* amorphous InGaZnO₄ quenched at 3 K/ps, Ga atom (bonded to 4 O; 2.97 Å from the defect) at an O vacancy holding one H (charge +1; as H on metal; the missing O was bonded to 2 In and 1 Zn; nearest metals Zn at 2.1 Å, In at 2.1 Å, In at 2.1 Å, Ga at 3.0 Å and Zn at 3.5 Å): HSE06 on r2SCAN geometries (remark: such values missed their lab check; a learned potential made the glass; the sign means little, as η is near 1) quadrupole coupling C_Q of ⁷¹Ga -19.3 MHz